DFT results

According to HSE06, Mg4Bi3 intermetallic (I-43d) has a formation energy of -0.22 eV/atom.
At the optB88-vdW level, Pb4Hf3TiO12 (Pm) (remark: doubtful: it includes the strain energy of another functional's geometry) shows a formation energy of -2.82 eV/atom.
At the r2SCAN level, Ag8Ga intermetallic (I4/mmm) shows a formation energy of 0.00 eV/atom.
At the MACE-MPA-0 (machine-learned potential) level, PtRu3GeSi3 (P4mm) shows a formation energy of -0.41 eV/atom.